Computed values

glassy Si2N2O, reaction Si-O + CH3OH → Si-OCH3 + H-O of one molecule with one Si-O bond, at a typical Si–O–Si linkage of 114°, breaking bond 1.61 Å, target Si bonded to 3 O and 1 N, leaving O to 2 Si / PBE0-D3(BJ) on r²SCAN+rVV10 geometries (remark: the same calculation in r2SCAN+rVV10 missed its lab check on reaction energies; a learned potential made the glass; the attacked bond doesn't fully break) / reaction energy (from the free gas and the empty glass, negative if favourable) 1.95 eV
a single Bi adatom on bare InAs(110) / HSE06//r²SCAN+rVV10 (remark: the same calculation in r2SCAN+rVV10 missed its lab check on barriers) / hopping diffusion barrier in the second easiest direction 1.031 eV
gas-phase ligand exchange Sc(MeCp)3 + AlCl3 → Sc(MeCp)2Cl + Al(MeCp)Cl2 / ωB97X-D3(BJ) / transition-state entropy at 298 K and 1 bar (relative to the separated reactants, singlet path, step 1 of 2) -186.0 J/(mol K) / zero-point contribution to the transition-state enthalpy (relative to the separated reactants, singlet path, step 1 of 2) 2.1 kJ/mol
nitrided SiO2 on the 4H-SiC{0001} faces, O atom (bonded to 2 Si at 1.61 to 1.62 Å with an angle of 136°; 2.2 Å from the defect's centre; 2.2 Å into the amorphous SiO2 from the interface at the C face (000-1) of 4H-SiC) at an O vacancy (charge 0; 3.4 Å into the amorphous SiO2 from the interface at the C face (000-1) of 4H-SiC) in a stack / r²SCAN ΔSCF on HSE06 geometries (remark: atoms' shifts narrowly missed their lab check; one small model of the interface) / core-level O 1s binding-energy shift (relative to the mean line inside the amorphous SiO2 without the defect) -0.36 eV
gaseous Te(NH2)2, name: diamidotellurium / G0W0@ωB97X-D3(BJ)//ωB97X-D3(BJ) / binding energy of occupied level 1 (counted from the highest, with levels of like energy grouped) 8.1 eV
HfO2 (Pca21), C on O's site next to interstitial H, charge 0, spin 1/2, on the O site with 3 Hf at a mean 2.10 Å, about C1 symmetry, nucleus: Hf with 6 O at 2.04 to 2.22 Å, 1 C at 2.29 Å and 1 H at 2.47 Å, 2.29 Å from the atom with the most spin / HSE06 hybrid DFT (remark: this charge is never the stable one; the electron may be partly the host's own; the isotropic part lacks core polarization) / isotropic ¹⁷⁷Hf hyperfine coupling a 115 MHz / axial ¹⁷⁷Hf hyperfine coupling b (A∥ = a + 2b) 14.7 MHz
gas-phase dissociative electron attachment e⁻ + MgCp(SiMe3) → Mg(SiMe3)⁻ + Cp / r²SCAN-D4//ωB97X-D3(BJ) (remark: not checked against measurements) / thermochemical threshold energy at 0 K 2.67 eV
the aqueous cleavage of the Sc-O bond of Sc(OH)2(H2O)-OSc(OH)2(H2O) (a cluster model of Sc2O3) by HF, 3 further explicit waters, etchant at 1 mol/L, a path on which the metal first binds the new group / ωB97M-V/C-PCM//B3LYP-D4 (remark: this method missed its lab check; the metal has fewer neighbors than in many solids, so may react far more easily than its film; the metal may hold too few waters; ωB97M-V's barriers on metals are below measured ones; forms with a further bridge, which can be much lower, were left out) / Gibbs energy barrier at 25 °C (largest rise from the reactants or any minimum reached first) 38.4 kJ/mol / log10 of the Eyring rate per bond in s⁻¹ (25 °C, 1 mol/L of etchant) 6.1
the reaction Ru(CH2CHCHCH2)(CO)3* → Ru(CO)3* + CH2CHCHCH2* on Ru(0001) precovered with 10.1 H per nm², 1.59 nm² cell / optB88-vdW//rev-vdW-DF2 (remark: the same calculation in rev-vdW-DF2 missed its lab check on clean surfaces' barriers; the barrier may be too high, as the path starts above the reactants' lowest state; the search may have missed a lower arrangement of the layer; no saddle was found on the path) / energy of the proposed path's top relative to the gas-phase reactant -2.50 eV / energy of the proposed path's top less that on the clean surface, both relative to the gas 1.22 eV
TiSi2 (Fddd), Sc diffusion via vacancies, Ti sublattice, paired with V_Ti, lattice parameters a < b < c, rich limits at the elemental references or the onset of spontaneous vacancy formation, other compounds not considered / RPBE on r²SCAN geometries (remark: the same calculation in r2SCAN missed its lab check; an upper bound; diffusion in real samples may be far faster) / activation energy of diffusion with equilibrium vacancies (Ti-rich) 7.37 eV / activation energy of diffusion with equilibrium vacancies (Si-rich) 5.83 eV
diamond cubic Si, (Se_Si + F_i) complex, charge 0, spin 1/2, about Cs symmetry, nucleus: Se with 3 Si at 2.41 to 2.42 Å and 1 F at 2.50 Å, part of the defect, 2.42 Å from the atom with the most spin / HSE06 hybrid DFT (remark: probably depends on the cell's size; sensitive to the k-mesh; the isotropic part lacks core polarization; in a test radical the isotropic part was over 25% off the all-electron value) / principal ⁷⁷Se hyperfine value (smallest in size) 524 MHz / principal ⁷⁷Se hyperfine value (middle in size) 524 MHz / principal ⁷⁷Se hyperfine value (largest in size) 591 MHz
the gas-phase abstraction ScCp2Cl + H → ScCp2 + HCl / ωB97M-V//ωB97X-D3(BJ) / Eckart tunneling factor at the highest transition state (100 °C) 1 / Eckart tunneling factor at the highest transition state (200 °C) 1 / Eckart tunneling factor at the highest transition state (300 °C) 1 / Eckart tunneling factor at the highest transition state (400 °C) 1
bare Pt(100), recoil ejection of Pt from the surface, kick along the outward normal to the Pt atom, which has 8 Pt-Pt bonds to the surface and is outermost, 1.23 nm² cell at 0 K, one trajectory after a recoil of 7.418 eV / r²SCAN molecular dynamics / gain in potential energy (at 21.64 fs) 0.67 eV / gain in potential energy (at 39.55 fs) 1.50 eV / gain in potential energy (at 63.12 fs) 2.67 eV / gain in potential energy (at 85.58 fs) 3.78 eV / gain in potential energy (at 118.26 fs) 5.09 eV / gain in potential energy (at 160.26 fs) 5.98 eV
O vacancy holding one H in amorphous In-Ti oxide (In:Ti = 5:1), defect charge -1, H lying 2.46 Å from the closest O and bound to Ti at 2.07 Å and to In at 2.15 and 2.39 Å / r2SCAN meta-GGA (remark: a learned potential made the glass; this method's wavenumbers just missed their lab check) / highest harmonic wavenumber of H 1064 cm-1 / Bader charge of H -0.56 e
(110) slab in vacuum with 4 cation layers cleaved from bulk α-PbO2-type GeO2 (space group Pbcn), top and bottom surfaces each with 2 HF added per 33 Å², Miller indices of the 4.3 × 5.3 × 4.8 Å cell / one-shot HSE06 on r²SCAN+rVV10 orbitals and geometries (remark: this method missed its lab check; sensitive to the arrangement of H; the k-mesh can miss a band edge) / ionisation energy (from the bulk band edge, mean of both faces) 9.44 eV
the reaction CF3CO* → CCF3* + O* on Ir(111) precovered with 5.8 O per nm², 1.03 nm² cell / r²SCAN+rVV10//rev-vdW-DF2 (remark: not checked against measurements) / reaction energy (each species adsorbed separately) 0.10 eV
otherwise clean GaP(110), reaction H* + H* → H2(g) (recombinative desorption) at two top atoms that face each other across a trough (Ga-H and P-H), 1.25 nm² cell / transition-state theory on rev-vdW-DF2//r²SCAN+rVV10 (remark: r2SCAN+rVV10 missed its lab check on barriers) / log10 of the rate constant of crossing the barrier in s⁻¹ (400 °C) 8.6 / log10 of the rate constant of crossing the barrier in s⁻¹ (550 °C) 9.4 / log10 of the rate constant of crossing the barrier in s⁻¹ (700 °C) 10.0
o-Hf0.5Zr0.5O2 layer with TiN(111) contacts on both sides and a surplus of 5.6 O atoms per nm², O atom (bonded to 1 Ti at 1.91 Å and 2 Zr at 2.01 to 2.13 Å; 2.5 Å from the defect's centre; 1.9 Å into the orthorhombic Hf0.5Zr0.5O2 from the electrode's outer plane that the polarization points away from) at interstitial O (1.5 Å into the orthorhombic Hf0.5Zr0.5O2 from the electrode's outer plane that the polarization points away from) in a stack / LAK ΔSCF on r²SCAN geometries (remark: atoms' shifts narrowly missed their lab check; one small model of the interface; the oxide has a head-to-head domain wall; includes a wider rearrangement of the stack; atoms move off their sites) / core-level O 1s binding-energy shift (relative to the same atom without the defect) -0.92 eV
Sn at the coincidence interface of Ru(0001) with Ti(0001), one solute atom per 1.01 nm², matched at 16:13 surface cells, rotated by 13.9°, Ti strained by 2.2% and 2.2% / r2SCAN meta-GGA (remark: not checked against measurements; an idealized interface, with no sites tried inside the Ti) / segregation energy from a substitutional site in bulk Ru (negative if bound) (most stable site) -0.61 eV
a free-standing (0001) film of 7 cation layers cut from wurtzite (P63mc) AlN, 2×2 cell, with 3 × (OH⁻ added on the positive face and H⁺ added on the negative face), doped with 1 Y for Al per 33 Å² cell, dopants in the outermost cation layer at the polarization's positive face / r²SCAN+rVV10 (remark: not checked against measurements; includes a lasting rearrangement of the host) / mean change on doping in the bond vectors of cation layer 7 (counted from the polarization's positive face) 0.00 Å
hexagonal GaN, (Li_Ga + O_N) complex, Q = +1, S = 1, ~C1 / DD-PBE0 on HSE06 geometries / net spin on all the Ga atoms -0.03 electrons / net spin on all the Li atoms 0.06 electrons / net spin on all the N atoms 1.97 electrons / net spin on all the O atoms 0.01 electrons
amorphous indium zinc oxide with an atomic In:Zn ratio of 2:1, O atom (bonded to 4 In; 2.79 Å from the defect) at an O vacancy holding two H (charge +2; as one H on metal and a hydroxyl; the missing O was bonded to 4 In; nearest metals In at 2.1 Å, In at 2.3 Å, In at 2.3 Å, In at 2.7 Å and Zn at 3.7 Å) / HSE06 on r²SCAN geometries (remark: such values missed their lab check; a learned potential made the glass) / quadrupole coupling C_Q of ¹⁷O 3.35 MHz
α-cristobalite SiO2(101) with 4.9 single silanols per nm², reaction O-H* + Ni(dmamp)2 → O-Ni(dmamp)* + Hdmamp (first ligand exchange; dmamp = 1-dimethylamino-2-methyl-2-propoxo), 1.63 nm² cell / transition-state theory on HSE06-D3(BJ)//r²SCAN+rVV10 (remark: r2SCAN+rVV10 missed its lab check on barriers; a higher saddle may lie on the way; a lower path may exist; a spin crossing wasn't calculated; the products lie above the transition state) / log10 of the rate constant of crossing the barrier in s⁻¹ (from the adsorbed state, 100 °C) 10.9 / log10 of the rate constant of crossing the barrier in s⁻¹ (from the adsorbed state, 200 °C) 11.4 / log10 of the rate constant of crossing the barrier in s⁻¹ (from the adsorbed state, 300 °C) 11.6 / log10 of the rate constant of crossing the barrier in s⁻¹ (from the adsorbed state, 400 °C) 11.8
(OH + H)/Ge(100)-(2×1) (one pair on each dimer, every OH on the same side of the row), etch step (*Ge)2(*GeH)Ge(OH) + H2O(g) → (*Ge)2Ge(OH)2 + *GeH2 (H2O breaking the Ge-Ge dimer bond), at the Ge (initially O 1.80 Å, Ge 2.44/2.45/2.51 Å) where the 2.51 Å bond breaks, 1.28 nm² cell area / HSE06-D3(BJ)//r²SCAN+rVV10 (remark: not checked against measurements) / adsorption energy before reaction (negative if bound) -0.62 eV / reaction energy (from the separated reactants to the product) -0.08 eV